First-principles data

2H-MoS2 in P63/mmc, Ga on Mo's site | r2SCAN+rVV10 (remark: the spin is unsure) | number of unpaired electrons (q = 0) 1 | m_loc(Ga), q = 0, PAW-sphere projection 0.01 Bohr magnetons
beta-molybdenum disilicide, Zn in an interstitial position | r2SCAN with HSE06 band edges (remark: an unsure finite-size correction; a lower state may be missing; this method missed its lab check) | (2+/0) defect level above the top of the valence band 0.46 eV | (2+/0) defect level below the bottom of the conduction band 0.08 eV
gaseous MnH(CO)3⁻, anion of: tricarbonylhydridomanganese | ωB97M-V//ωB97X-D3(BJ) (remark: spin-contaminated) | spin multiplicity of the ground state 2
trimolybdenum silicide (Mo3Si) in Pm-3n, (210)-oriented surface, outer planes as cut: Si/Mo/Mo4Si/Mo at depths of 0.0/0.5/1.1/1.6 Å | RPBE//rev-vdW-DF2 (remark: not checked against measurements) | work function 4.3 eV
aluminum phosphide (AlP) in F-43m, C_P at the (111) intrinsic stacking fault, charge -1, relative to its site in the bulk on the polar fault's lower-energy side | PBEsol on rescaled r2SCAN geometries (VASP) (remark: not checked against measurements; uncertain by about 0.005 eV from the potential step across the fault) | site energy E_site in hexagonal (ABA) stacking at a distance of 0.4 Å from the central plane of the fault in the anion-face direction 0.030 eV | segregation energy in a hexagonally stacked layer 2.8 Å from the fault centre towards the cation face 0.046 eV | segregation energy E_seg (negative if favorable) in locally cubic stacking, 3.6 Å from the fault center on the anion-face side 0.013 eV
near-interface V_N in a pseudomorphic Al0.25Ga0.75N/GaN(0001) heterostructure, 3.6 Å into the GaN from interface 2, the N face, (000-1), of GaN against Al0.25Ga0.75N, at a site bonded to 4 Ga | HISS (remark: one site in one model; a metastable level in HSE06; the same calculation in HSE06 missed its lab check) | +3/+2 CTL relative to the GaN VBM 0.93 eV | +2/+1 CTL relative to the GaN VBM 0.85 eV
(10-10)-oriented AlN whose outermost Al atoms each carry one OH and whose outermost N atoms each carry one H, Si atom (in C3H9Si; bonded to 3 C, and to O of the surface) of the adsorbed product of the step O-H* + SiMe3(NMe2) → O-SiMe3* + HNMe2, coverage 1.08 per nm² | HSE06 ΔSCF on r2SCAN+rVV10 geometries (remark: its lab check passed, but had no case like this; the surface is metastable, as it has a lower form; the product may have lower forms) | Si 2p3/2 BE (vs. E_vac of the adsorbate-free surface, one-point calibration to experiment) 105.50 eV
reaction SiFI* → SiI* + F* on Si-terminated ZrSi2(021) (axes c < a < b) | rev-vdW-DF2 (remark: this method missed its lab check) | barrier height from the adsorbed reactant to the transition state 0.56 eV
α-quartz silica in P3_221, Si-site Zn, charge -1, spin 1/2, about C2 symmetry, nucleus: Si with 4 O at 1.58 to 1.63 Å, 1.58 Å from the atom with the most spin, mean of 2 alike | PBEsol on HSE06 geometries (remark: the isotropic part lacks core polarization) | ²⁹Si Fermi contact term 8.97 MHz | ²⁹Si anisotropic HFCC A_aniso (A∥ = A_iso + 2A_aniso) -0.64 MHz
structural model 4 of the Si(001)/SiO2 interface, Si dangling bond (backed by three Si, a centre of the Pb family) near the interface, 1.3 Å into the Si from interface 1, total charge 0, reaction: Si• + H2 → Si-H + H | RPBE + transition-state theory with a kT/h prefactor (remark: one path at one site in one model; the released atom ends up bonded, not free; the same calculation in HSE06 missed its lab check) | log10 of the zero-point-energy-corrected forward reaction frequency in Hz (s⁻¹) at 125 °C 8.9 | log10 of the zero-point-energy-corrected forward reaction frequency in Hz (s⁻¹) at 400 °C 10.8 | base-10 logarithm of the reverse rate constant (s⁻¹) including zero-point energy at 125 °C 9.7 | base-10 logarithm of the reverse rate constant (s⁻¹) including zero-point energy at 400 °C 11.2
the gas-phase dissociative ionization e⁻ + SiCl(NH3) → SiCl⁺ + NH3 + 2 e⁻ | CCSD(T)//ωB97X-D3(BJ) (remark: not checked against measurements) | thermodynamic threshold (T = 0 K) 8.12 eV
rutile iridium oxide | PBEsol + Boltzmann transport (remark: the same calculation in r2SCAN missed its lab check) | electrical resistivity due to phonon scattering at 373 K, current along a 10.1 μΩ-cm | ρ_c(373 K), phonon-limited 16.2 μΩ-cm | direction-averaged phonon-limited resistivity at 373 K 11.5 μΩ-cm
free pair of neutral helium and zinc atoms, lowest electronic state found, relative to the separate atoms | scalar-relativistic r2SCAN (remark: not checked against measurements) | E_int at R = 1.2 Å 5.700 eV | E_int at R = 1.3 Å 4.067 eV | E_int at R = 1.4 Å 2.987 eV | E_int at R = 1.5 Å 2.244 eV | E_int at R = 1.6 Å 1.713 eV | E_int at R = 1.8 Å 1.027 eV
O-covered Ir(111) (0.25 ML, fcc sites, 2×2), Si atom (bonded to 3 H and N; one of 3 alike) of intact adsorbed trisilylamine, coverage 0.98 per nm² | PBEsol ΔSCF on r2SCAN+rVV10 geometries (remark: its lab check passed, but had no case like this; at best metastable, as a reacted form is lower) | binding energy E_b of the silicon 2p3/2 level with respect to the Fermi energy after calibration to one experimental line 100.49 eV
a free-standing (112) film of 8 cation layers cut from tetragonal (P42/nmc) ZrO2, indexed on a 3.6 × 3.6 × 5.2 Å cell, with 3 HCl taken up on each face per 37 Å² cell | r2SCAN+rVV10 (remark: not checked against measurements; it may have no barrier to the lower form; only metastable) | bond length averaged over cation layer 1 as counted from each of the two surfaces 2.217 Å | bond length averaged over cation layer 2 as counted from each of the two surfaces 2.165 Å | bond length averaged over cation layer 3 as counted from each of the two surfaces 2.127 Å | bond length averaged over cation layer 4 as counted from each of the two surfaces 2.149 Å
a-Al2O3 between molybdenum (110) contacts, O atom (bonded to 3 Al at 1.76 to 1.82 Å; 4.9 Å into the amorphous Al2O3 from the electrode's outer plane) in a stack | PBEsol ΔSCF on r2SCAN geometries (remark: atoms' shifts narrowly missed their lab check; one small model of the interface; the stack has a lower, rebuilt form; the oxide's binding energies are probably too high) | binding energy of the oxygen 1s core level from the Fermi energy, calibrated using one experimental line 532.14 eV
a-InGaZnO4, In atom (bonded to 6 O; to 5 O without the defect; 3.35 Å from the defect) at an O vacancy (charge +2; the missing O was bonded to 3 In and 1 Zn; nearest metals Zn at 1.7 Å, In at 2.2 Å, In at 2.3 Å, Ga at 3.1 Å and Ga at 3.3 Å) | r2SCAN (remark: not checked against measurements; a learned potential made the glass; includes a lasting rearrangement of the glass; without the cell's charged background, about 0.2 eV higher per unit of positive charge; with the core hole its sign may differ) | initial-state chemical shift of the In 1s binding energy from its mean in the defect-free film -0.54 eV | initial-state contribution to the In 1s binding energy shift, referenced to the same atom with no defect present -0.68 eV
gaseous GaMe(hfac), name: (hexafluoroacetylacetonato)(methyl)gallium | r2SCAN-D4//ωB97X-D3(BJ) (remark: not checked against measurements) | vertical ionization energy 7.12 eV | adiabatic ionization energy 6.78 eV | vertical electron affinity EA_v 0.59 eV
CH2CHOH adsorbed on Ni(111) | r2SCAN+rVV10//rev-vdW-DF2 (remark: the same calculation in rev-vdW-DF2 missed its lab check on binding energies) | harmonic ΔG_ads at 200 °C, 10 Pa 0.01 eV | harmonic ΔG_ads at 300 °C, 10 Pa 0.27 eV | harmonic ΔG_ads at 400 °C, 10 Pa 0.53 eV
As-doped wurtzite AlN (8.33% anion substitution), stress-free, Al48N44As4 cell | r2SCAN+rVV10 (remark: this method missed its lab check) | electromechanical coupling coefficient k_t² 5.2 %
α-gallium nitride, Ga-site Mn, charge -1, spin 5/2, about C3v symmetry, nucleus: N with 3 Ga at 1.90 to 1.91 Å and 1 Mn at 2.07 Å, 2.07 Å from the atom with the most spin, mean of 3 alike | PBEsol on HSE06 geometries | a_iso(¹⁴N) 1.07 MHz | ¹⁴N dipolar HFCC A_dip (A∥ = A_iso + 2A_dip) 0.39 MHz | C_Q(¹⁴N) -1.36 MHz | Voronoi spin population of the atom 0.092 electrons
HZO (HfZrO4) in P-1, Hf-site Sb, an ordered alloy | r2SCAN | antimony Bader net charge at a total defect charge of +1 3.06 e | antimony Bader net charge at a total defect charge of -1 2.08 e
a-InGaZnO (In:Ga:Zn = 2:3:1), O atom (bonded to 1 In and 2 Ga; 3.93 Å from the defect) at an O vacancy holding one H (charge +1; as H on metal; the missing O was bonded to 2 In and 1 Ga; nearest metals Ga at 1.7 Å, In at 2.1 Å, In at 3.3 Å, In at 3.5 Å and Ga at 3.6 Å) | LAK on r2SCAN geometries (remark: such values missed their lab check; a learned potential made the glass) | NQCC C_Q for ¹⁷O 5.42 MHz
Hf(NH)F on the Hf/N-terminated (100) surface of HfN | rev-vdW-DF2 | N-H bond length of the adsorbed species 1.02 Å
the gas-phase dissociation iPr-amd → CH3CHNC(CH3)NCH(CH3)2 + CH3, parent molecule: the neutral radical of the N,N'-diisopropylacetamidinato ligand | PBE0-D3(BJ)//ωB97X-D3(BJ) (remark: not checked against measurements) | BDE(0 K) 1.18 eV
a-In2O3, In atom (with a share of the trapped electrons; neighbours O at 2.07, 2.12, 2.17 and 2.50 Å; nearest metal In at 2.89 Å; 1.9 Å from the defect) at an O vacancy holding one H (charge -1; as H on metal; the missing O was bonded to 3 In; nearest metals In at 1.4 Å, In at 1.9 Å, In at 2.3 Å, In at 3.1 Å and In at 3.8 Å) | r2SCAN (remark: not checked against measurements; a learned potential made the glass; metals trap two of the electrons, and in HSE06 such forms are almost never as stable as charge +1; without the cell's charged background, about 0.2 eV higher per unit of positive charge; with the core hole its sign may differ) | initial-state chemical shift of the In 1s binding energy from its mean in the defect-free film 0.17 eV | initial-state contribution to the In 1s binding energy shift, referenced to the same atom with no defect present 0.40 eV
I-adsorbed Cu(111) (θ = 13.7 I/nm², initially adsorbate-free surface), removal of one surface atom as CuI(g), 0.66 nm² cell | RPBE//r2SCAN+rVV10 (remark: not checked against measurements; a rebuilt layer, which a real surface needn't reach; an upper bound; r2SCAN+rVV10's magnetism here may be an artefact) | ΔE_removal at the most favorable site found, with any ligands drawn from the surface 2.08 eV
bare β-Si3N4(0001), Cl atom (bonded to Si) of intact adsorbed SiCl4, coverage 0.67 per nm² | r2SCAN on r2SCAN+rVV10 geometries (remark: the surface is metastable, as it has a lower form; at best metastable, as a reacted form is lower) | Bader charge on Cl in the ground state -0.69 e
gaseous Mo(MeCp)2, name: bis(methylcyclopentadienyl)molybdenum | binary-encounter-Bethe (BEB) theory on Hartree-Fock orbitals with an ωB97M-V threshold (remark: not checked against measurements; Hartree-Fock's electronic state may differ from DFT's) | total EI cross section (50 eV) 31.2 Å² | total EI cross section (70 eV) 32.8 Å² | total EI cross section (100 eV) 31.8 Å² | total EI cross section (200 eV) 25.0 Å² | total EI cross section (500 eV) 14.6 Å² | total EI cross section (1000 eV) 8.86 Å²
Y-doped m-HfO2 (P21/c), 6.25 cat% Y, with 1.56% compensating O vacancies, clamped to the polar phase's (001) plane at -2% biaxial strain, in its own lowest orientation, one quasi-random Hf30Y2O63 cell | r2SCAN+rVV10 | effective coordination of Y atoms 6.2 | mean bond length at Y sites 2.216 Å | effective coordination of Hf atoms 6.6 | mean bond length at Hf sites 2.106 Å | effective coordination of O atoms 3.4 | mean bond length at O sites 2.111 Å
I-adsorbed RuAl(110) (θ = 8.0 I/nm², initially adsorbate-free surface), removal of one surface atom as Ru(g), 1.00 nm² cell | RPBE//r2SCAN+rVV10 (remark: not checked against measurements; an upper bound; r2SCAN+rVV10's magnetism here may be an artefact) | ΔE_removal at the most favorable site found, with any ligands drawn from the surface 6.41 eV
gaseous B(PH3)⁻, triplet, anion of: (phosphine)boron | ωB97M-V//ωB97X-D3(BJ) (remark: the singlet is spin-contaminated, so the true gap is probably about twice this) | singlet–triplet electronic energy gap (E_S − E_T) 0.32 eV